{"formula": "Rb8O3Cl2", "sg": "C2/m", "xc": "r²SCAN+rVV10", "valence-band separation E_v1 − E_v2 [eV]": 0.00}